Compound  Symmetry  Functional  Average DOS within approximately ±0.2 eV of the Fermi level [states/eV per atom]  avg. Fermi velocity v$_F$ [10⁵ m/s]  Free-carrier plasma energy averaged over all directions [eV]  in-plane Drude plasma frequency [eV]  c-axis Drude plasma frequency [eV]  Directionally averaged resistivity–mean free path product [10⁻¹⁶ Ω m²]
Y$_2$PTe  R$\bar{3}$m  r2SCAN  0.367  6.025  3.881  4.378  2.617  20.87